When Bi2Te in P-3m1 is calculated with r2SCAN+D4, the bulk modulus K is 35 GPa.
When monoclinic Na3CaFe2P3O12 in C2/c is calculated with HSE06, on the structure from r2SCAN+U, the high-frequency dielectric constant is 2.68.
When orthorhombic Bi2SnZnCs4Te2 in Pccm (temperature: 300) is calculated with Boltzmann equation in r2SCAN, the κl,avg at T = 300 K (r²SCAN) is 0.40 W/mK, the lattice contribution to the thermal conductivity along the least conducting axis at 300 K, calculated by solving the BTE with the r²SCAN functional is 0.22 W/mK, the κL,max/κL,min at 300 K (r2SCAN, BTE) is 2.98, the mean fractional phonon linewidth at T = 300 K from r²SCAN Boltzmann transport calculations is 4.92 % and the relative coherence contribution to the lattice thermal conductivity at 300 K (BTE, r2SCAN) is 17.38 %.
We ran HSE06, harmonic on Ca3PtP2 in Pnma and found that its HSE06 Pt-projected mean phonon frequency is 80 1/cm.
We ran r2SCAN+rVV10 on cubic CoN in F-43m and found that its shear modulus of elasticity is 54 GPa and its E is 150 GPa.
When triclinic MoWS8 in P1 is calculated with r2SCAN+rVV10 (remark: without LO-TO splitting), the highest phonon wavenumber at q = 0 (without LO–TO splitting) is 475 1/cm.
We ran HSE on Cs2Tl8Al10HfGe9O40 in P-4 and found that its high-frequency dielectric constant is 2.68, its wavenumber of the lowest optical phonon at the Γ point is 15 1/cm and its ω_max(Γ) with LO–TO splitting is 969 1/cm.
When monoclinic BN in Pm (non-spin-polarized) is calculated with HSE, the formation enthalpy is -1.22 eV per atom. As measured, BN (phase not stated) has a formation enthalpy of -254.4 kJ/mol (298 K).
When monoclinic Ba2HgB2O6 in C2/m is calculated with r2SCAN0, the formation enthalpy is -2.49 eV per atom.
We ran r²SCAN on a trigonal TiSi15C16(10-13) slab in P3m1 (remark: may be polar) and found that its surface energy γ is 3.20 J/m2.
When orthorhombic MnNiTl2O6 in Ibca is calculated with r2SCAN+U, the maximum atomic magnetic moment μ_max is 2.78 μ_B, the magnetic polarization J is 0.00 T and the min(E_non-FM) − EFM is -12 meV per magnetic atom.
We ran r2SCAN+rVV10 on triclinic Na2B14P2O5N14H2 in P-1 and found that its formation enthalpy is -1.52 eV per atom.
We ran r2SCAN+U on a hexagonal RhCuO2(10-10) slab in P63/mmc and found that its surface energy γ is 1.25 J/m2.
When monoclinic Sc5YN6 in C2/m is calculated with r²SCAN, the lattice thermal conductivity along the a axis at 300 K from the Boltzmann transport equation with r2SCAN is 14.40 W/mK, the BTE-calculated b-direction phonon thermal conductivity κph at 300 K in r2SCAN is 13.89 W/mK, the r2SCAN BTE lattice thermal conductivity along c at 300 K is 14.84 W/mK, the phonon mean free path at which the normalized cumulative κL reaches 0.5 (BTE with r2SCAN, T = 300 K) is 65.2 nm, the directionally averaged lattice thermal conductivity κl at 300 K for a monoisotopic composition (Peierls–Boltzmann equation, r2SCAN) is 14.36 W/mK and the τ_4ph⁻¹/τ_tot⁻¹ for heat-carrying modes (r2SCAN-BTE, T = 300 K) is 6.0 %.
We ran r²SCAN on Zn4OS3 in P-43m and found that its V/N is 17.4 Å³/atom.
When Ag2HgSnTe2Se2 in C2 is calculated with r2SCAN+rVV10, the ρ is 6.53 g/cc, the signed distance to the hull of all other phases (positive above) is 39 meV/atom and the energy of cohesion is 2.82 eV per atom.
We ran HSE on rock-salt SnTe in Fm-3m and found that its Nv*K* for holes (HSE06) is 4.0, its minimum effective mass of holes over all directions at the HSE06 level is 0.04 mₑ, its HSE06 hole effective mass along the heaviest direction is 0.04 mₑ, its smallest HSE06 direct gap between the top two valence bands near the band edge is 1.84 eV, its assured p-type complexity factor at the HSE06 level is 4.0 and its assured m*_DOS,h (HSE06) is 0.11 mₑ.
When rhombohedral AlBe3CuO5 in R3m is calculated with HSE, the calculated lowest direct bandgap is 3.78 eV.
We ran HSE on monoclinic PtSiP in P21/c and found that its calculated band gap is 0.60 eV.
We ran r²SCAN on an orthorhombic Nd3GeS2(105) slab in Immm and found that its workfunction is 2.80 eV.
When tetragonal Be2SiCN4 in I-42m is calculated with r²SCAN, the V/N is 7.1 Å³/atom.
When orthorhombic Ga3InSe4 in Pnma is calculated with HSE, the calculated lowest direct bandgap is 1.90 eV.
When Sr2IrO3 in Immm is calculated with r²SCAN, the V/N is 15.1 Å³/atom.
When trigonal Ti7La4Pb4O24 in P-3 is calculated with r2SCANh, the V/N is 12.2 Å³/atom.
We ran r²SCAN on tetragonal ThCrLu2O8 in P-42m and found that its ρ is 7.94 g/cc, its signed distance to the hull of all other phases (positive above) is 16 meV/atom and its energy of cohesion is 6.66 eV per atom.
When trigonal Tm10Ca5H4O10F16 in P-3m1 is calculated with r²SCAN, the pressure derivative of the highest zone-centre vibrational frequency is 29.06 cm⁻¹ per GPa, the Grüneisen constant of the highest-wavenumber vibration at the Brillouin zone centre is 2.93, the pressure coefficient of the highest-frequency Raman-active mode is 29.06 cm⁻¹ per GPa, the smallest zone-centre mode Grüneisen parameter γi (ω > 50 cm⁻¹) is 0.41, the bulk modulus under hydrostatic pressure is 105 GPa and the maximum zone-center phonon frequency without the nonanalytic correction is 1038 1/cm.
We ran r2SCAN+rVV10 on a rhombohedral ScBiSe2(01-12) slab in R-3m and found that its workfunction is 4.46 eV.
We ran HSE on rhombohedral Si2O3CN2 in R32 and found that its calculated band gap is 6.18 eV.
When cubic Tc2MoTi in Fm-3m is calculated with r²SCAN, the r2SCAN resistivity of a square wire of width 8 nm at 300 K is 33.8 uOhm cm.
When CaHf3B8 in P6/mmm is calculated with r²SCAN, the ρ is 8.87 g/cc, the signed distance to the hull of all other phases (positive above) is 87 meV/atom, the energy of cohesion is 6.72 eV per atom and the density of states at the Fermi level is 0.15 per eV per atom.
When hexagonal Zn2NiSr2As3 in P63/mmc is calculated with r2SCAN, with independent particles, the optical constant k of the film at 365 nm is 1.60 and the optical constant n of the film at a wavelength of 365 nm is 3.24.
When AgScS2 in P3m1 is calculated with Slack's formula on r2SCAN+rVV10's elastic constants, the phonon thermal conductivity at T = 300 K (Slack model) is 1.1 W/mK.